First-principles data

polar o-Hf0.5Zr0.5O2 with 12.5% of the cations replaced by Y and 3.12% of the O sites left vacant as compensation (stress-free, one quasi-random Hf14Zr14Y4O62 cell) was studied in r²SCAN (remark: not checked against measurements), where its Hill bulk modulus equals 202 GPa and its Hill shear modulus equals 89 GPa. wurtzite GaN doped with 25% Sb on the cation sites (stress-free, one quasi-random Ga36Sb12N48 cell) was studied in GGA-PBEsol (remark: the same calculation in r2SCAN+rVV10 missed its lab check; the gap is narrow, which makes responses unsure), where its optical permittivity perpendicular to c equals 9.32 and its optical permittivity along c equals 9.93. Within detailed balance with unit sticking on r²SCAN+rVV10//rev-vdW-DF2, HCN* on the Si-terminated hexagonal MoSi2(10-11) surface (remark: the same calculation in rev-vdW-DF2 missed its lab check on binding energies) is found to have a log10 of the desorption rate constant in s⁻¹ (200 °C) of -6.0, a log10 of the desorption rate constant in s⁻¹ (300 °C) of -1.9 and a log10 of the desorption rate constant in s⁻¹ (400 °C) of 1.0. Within r²SCAN, W in Im-3m (in shear on (112) along [-1-11], other stresses relaxed) is found to have a distance between the W-W neighbours that the load stretches most (at 0% shear strain) of 3.167 Å, a distance between the W-W neighbours that the load stretches most (at 1.4% shear strain) of 3.187 Å, a distance between the W-W neighbours that the load stretches most (at 3.5% shear strain) of 3.219 Å, a distance between the W-W neighbours that the load stretches most (at 7% shear strain) of 3.275 Å, a distance between the W-W neighbours that the load stretches most (at 10.5% shear strain) of 3.335 Å and a distance between the W-W neighbours that the load stretches most (at 14% shear strain) of 3.397 Å. Within r²SCAN with semicore states, an O atom (bonded to 2 In, 1 Ga and 1 Zn at 2.04 to 2.25 Å) in amorphous In-Ga-Zn oxide (In:Ga:Zn = 3:1:2) (defect-free, quenched sample 7) (remark: such values missed their lab check; a learned potential made the glass) is found to have a quadrupole coupling C_Q of ¹⁷O of 4.27 MHz. Within r²SCAN+rVV10+SOC, substrate-free 1L black phosphorus (phosphorene) with one adsorbed Ag atom (remark: such values missed their lab check) is found to have a transition level above valence band (+1/0) of 0.49 eV, a transition level below conduction band (+1/0) of 0.54 eV and a transition level relative to the vacuum level (+1/0) of -4.70 eV. Within B2GP-PLYP-D3(BJ)//ωB97X-D3(BJ), the gas-phase dissociative ionization e⁻ + OMCTS → C7H21O4Si4⁺ (SMILES C[Si]1O[Si](C)(C)O[Si](C)(C)O[Si](C)(C)O1) + CH3 + 2 e⁻ (parent molecule: octamethylcyclotetrasiloxane) (remark: not checked against measurements) is found to have a thermochemical threshold energy at 0 K of 9.51 eV. Silicon on the carbon site in 4H-SiC in P63mc, No. 186 (in its lowest form at each charge) was studied in DD-r²SCAN (remark: not checked against measurements), where its lowest principal value of the elastic dipole (positive if it expands the crystal) (charge +1, Fermi level at the valence band top) equals 16.6 eV, its middle principal value of the elastic dipole (positive if it expands the crystal) (charge +1, Fermi level at the valence band top) equals 22.4 eV and its highest principal value of the elastic dipole (positive if it expands the crystal) (charge +1, Fermi level at the valence band top) equals 25.4 eV. Within r²SCAN, an O vacancy with 2 Y in place of 2 Hf beside it near the interface of amorphous HfO2 on amorphous In2O3 (0.0 Å into the amorphous HfO2 from interface 1) (remark: one site in one model; a lower structure may be missing; not checked against measurements) is found to have a passivation reaction energy (negative if exothermic) exchanging atoms with hcp Y and hcp Hf (Fermi level at mid-gap of amorphous In2O3) of 3.20 eV. A missing oxygen atom adjacent to nitrogen replacing oxygen in monoclinic Ga2O3 (in its lowest form at each charge) was studied in DD-r²SCAN (remark: not checked against measurements), where its lowest principal value of the elastic dipole (positive if it expands the crystal) (charge -1, Fermi level at the valence band top) equals -6.4 eV, its middle principal value of the elastic dipole (positive if it expands the crystal) (charge -1, Fermi level at the valence band top) equals 1.4 eV and its highest principal value of the elastic dipole (positive if it expands the crystal) (charge -1, Fermi level at the valence band top) equals 5.7 eV. Oxygen at an interstitial site adjacent to lithium at an interstitial site in diamond cubic Si (charge +1, atom: Li with 1 O at 1.87 Å and 7 Si at 2.49 to 2.84 Å, part of the defect) was studied in r²SCAN ΔSCF (remark: such values missed their lab check, which had only other elements; one k-point can split like atoms by about 0.3 eV), where its core-level Li 1s binding-energy shift (relative to interstitial Li at charge +1) equals 0.05 eV, its initial-state part of the Li 1s shift (relative to interstitial Li at charge +1) equals -0.24 eV and its final-state (screening) part of the Li 1s shift (relative to interstitial Li at charge +1) equals 0.29 eV. The reaction AsH3(g) → AsH2* + H* (dissociative adsorption; AsH2 goes to the Si atom and H to the Ge atom) at neighbouring atoms of two dimers in one row (bare Si and bare Ge) on adsorbate-free Si(001)-(2×1) (2.36 nm² cell) was studied in r²SCAN+rVV10 (remark: a state with two lone dangling bonds may have a lower, spin-polarized form), where its length of the new As-Si bond in the product equals 2.38 Å and its length of the new H-Ge bond in the product equals 1.53 Å. CH2CNCH2(ads) → CH2N(ads) + CH2C(ads) on Al-terminated theta-CuAl2(001) was studied in rev-vdW-DF2 (remark: this method missed its lab check; the surface itself rearranges; the barrier may be too low, as DFT didn't follow the whole path), where its activation barrier from the adsorbed reactant equals 1.31 eV. A surface O atom (bonded to Ga, and to Si of the adsorbate; 0.5 Å above the adsorbate-free surface's top heavy atom) beside the adsorbed product of the step O-Si(SiCl3)Cl2* + H2O → O-Si(SiCl3)Cl(OH)* + HCl (earlier: Si2Cl6 binds at O-H and loses Cl as HCl; SiCl3 = trichlorosilyl) on amorphous InGaZnO4 with 6.9 OH per nm² (coverage 0.86 per nm²) was studied in HSE06 ΔSCF on r²SCAN+rVV10 geometries (remark: its lab check passed, but had no case like this; one small patch, and a learned potential made the glass; the surface is metastable, as it has a lower form; the product may have lower forms), where its core-level O 1s binding energy (from the vacuum level of the adsorbate-free surface, calibrated to one measured line) equals 536.17 eV and its core-level O 1s binding-energy shift (relative to the substrate's own line) equals 1.63 eV. Within scalar-relativistic LDA, a two-atom system of uncharged Pd and La in free space (lowest electronic state found, spin-unrestricted) (remark: unlike r2SCAN's) is found to have a net number of unpaired spins (0.45 Å apart) of 1 and a net number of unpaired spins (0.7 Å apart) of 1. the gas-phase reaction TaCl3(OiPr)2 → TaCl3(OiPr) + OiPr was studied in a collision-limit estimate on r²SCAN-D4//PBE0-D3(BJ) (remark: not checked against measurements), where its log10 of an upper bound on the high-pressure rate constant in s⁻¹ (200 °C) equals -23.9, its log10 of an upper bound on the high-pressure rate constant in s⁻¹ (300 °C) equals -16.1 and its log10 of an upper bound on the high-pressure rate constant in s⁻¹ (400 °C) equals -10.7.